First-principles data

With r2SCAN, we obtain for Ba3Hf3AsP5 in Cm, #8 a mean As–neighbor distance (3 nearest neighbors) of 2.766 Å and a mean P–neighbor distance (3 nearest neighbors) of 2.686 Å.